Within DFT-PBEsol, zinc on the cobalt site (site 2 of 2) in orthorhombic Co$_{2}$Si (1/16 substitution) is found to have a DOS within ~0.4 eV of E$_{F}$ of 0.901 states/eV per atom, a spin polarization ratio near the Fermi energy of -8.26 %, a total spin magnetic moment of the cell of 3.706 Bohr magnetons and a maximum site-projected spin moment of 0.365 Bohr magnetons.